When Li2BaSiSTe2Se in Cm is calculated with hybrid DFT (HSE06) (remark: doubtful: it includes the strain energy of another functional's geometry), the ΔH_mix relative to Li2BaSiSSe3 (Cm) and Li2BaSiSTe3 (Cm) is 9.696 meV/atom.